Simulation summary

1. MgAuN (F4̄3m, #216): LAK electronic density of states near the Fermi level (within about 0.2 eV) 0.227 states/eV per atom, average band velocity magnitude at E_F 2.908 10⁵ m/s
2. MgMnO2 (P3m1): rigid-ion Morse (force field) (remark: not the ground state) incompressibility 96 GPa